{"compound": "vacancy on the C site near the SiO₂-on-4H-SiC(11-20) interface", "system": "in 4H-SiC, 0.7 Å from interface 1, site coordinated by 4 Si", "method": "HSE06", "remark": "one site in one model; the defect moves or rebonds away from this site; includes a wider rearrangement of the stack; this method missed its lab check", "thermodynamic transition level ε(+1/0) relative to the 4H-SiC valence band maximum [eV]": 1.40, "thermodynamic charge-transition level ε(+1/0) below the conduction-band minimum of 4H-SiC [eV]": 1.74, "(+1/0) charge transition level above the a-SiO₂ VBM [eV]": 3.80, "(+1/0) charge transition level below the CBM of amorphous SiO₂ [eV]": 3.67, "thermodynamic transition level ε(0/-1) relative to the 4H-SiC valence band maximum [eV]": 2.88, "thermodynamic charge-transition level ε(0/-1) below the conduction-band minimum of 4H-SiC [eV]": 0.26}